DFT results

Compound	Space group	Theory	Result
Mn7Zr6	C2/m	r²SCAN	plasma frequency 2.02 eV; rms Fermi velocity 1.72 ×10⁵ m/s; resistivity times mean free path 22.4 ×10⁻¹⁶ Ω m²; lowest plasma frequency 1.80 eV; highest plasma frequency 2.14 eV; resistivity times mean free path along best axis 20.2 ×10⁻¹⁶ Ω m²
Ca2Rh2Sn3Zn	Cm	r²SCAN	plasma frequency 4.09 eV; rms Fermi velocity 5.69 ×10⁵ m/s; resistivity times mean free path 17.3 ×10⁻¹⁶ Ω m²; lowest plasma frequency 3.47 eV; highest plasma frequency 4.86 eV; resistivity times mean free path along best axis 12.2 ×10⁻¹⁶ Ω m²
Cr2N	P21/c	r²SCAN	plasma frequency 0.91 eV; rms Fermi velocity 1.63 ×10⁵ m/s; resistivity times mean free path 108 ×10⁻¹⁶ Ω m²; lowest plasma frequency 0.69 eV; highest plasma frequency 1.14 eV; resistivity times mean free path along best axis 71.4 ×10⁻¹⁶ Ω m²
La2Y3Ir2	C2/m	r²SCAN	plasma frequency 2.54 eV; rms Fermi velocity 2.69 ×10⁵ m/s; resistivity times mean free path 22.2 ×10⁻¹⁶ Ω m²; lowest plasma frequency 2.48 eV; highest plasma frequency 2.61 eV; resistivity times mean free path along best axis 20.8 ×10⁻¹⁶ Ω m²
Ba2Pt	Fm-3m	r²SCAN	plasma frequency 3.48 eV; rms Fermi velocity 5.56 ×10⁵ m/s; resistivity times mean free path 23.0 ×10⁻¹⁶ Ω m²
B6CaIr12	R-3m	r²SCAN	plasma frequency 2.83 eV; rms Fermi velocity 2.46 ×10⁵ m/s; resistivity times mean free path 16.5 ×10⁻¹⁶ Ω m²; lowest plasma frequency 2.72 eV; highest plasma frequency 3.05 eV; resistivity times mean free path along best axis 16.4 ×10⁻¹⁶ Ω m²
Al3C3W4Zr2	C2/c	r²SCAN	plasma frequency 2.17 eV; rms Fermi velocity 2.34 ×10⁵ m/s; resistivity times mean free path 26.4 ×10⁻¹⁶ Ω m²; lowest plasma frequency 1.77 eV; highest plasma frequency 2.54 eV; resistivity times mean free path along best axis 19.5 ×10⁻¹⁶ Ω m²
Pt11Zr9	I4/m	r²SCAN	plasma frequency 2.48 eV; rms Fermi velocity 2.78 ×10⁵ m/s; resistivity times mean free path 23.5 ×10⁻¹⁶ Ω m²; lowest plasma frequency 2.33 eV; highest plasma frequency 2.74 eV; resistivity times mean free path along best axis 19.6 ×10⁻¹⁶ Ω m²